Calculated properties

| Compound | Space group | System | Method | Product of bulk resistivity and electron mean free path for current along a, with constant mean free path [×10⁻¹⁶ Ω m²] | ρλ along the b axis at constant λ [×10⁻¹⁶ Ω m²] | Product of bulk resistivity and electron mean free path for current along c, with constant mean free path [×10⁻¹⁶ Ω m²] | ρ<sub>0λ</sub> from the directionally averaged conductivity in the constant-mean-free-path approximation [×10⁻¹⁶ Ω m²] |
|---|---|---|---|---|---|---|---|
| orthorhombic SrAg<sub>2</sub> intermetallic | Imma | r²SCAN geometry, a < b < c setting | HSE | 15.3 | 22.1 | 18.1 | 18.1 |